Computed values

According to r²SCAN ΔSCF on r²SCAN+rVV10 geometries, a surface Hf atom (bonded to 6 O, and to Cl of the adsorbate; 1.9 Å below the adsorbate-free surface's top heavy atom; one of 2 alike) beside reacted PCl3 (split into Cl2P (on Hf and O) and Cl (on Hf)) on surface-hydroxylated m-HfO₂(1̄11) (2.3 OH_t and 2.3 OH_br per nm²) (surface concentration Γ = 0.76 nm⁻²) (remark: its lab check passed, but had no case like this; its calibration, in a metal, may not carry over; other products may be lower; less sure for a transition metal in a compound) has an EB(Hf 4f7/2) (adsorbate-free surface E_vac = 0, calibrated to one experimental line) of 21.35 eV.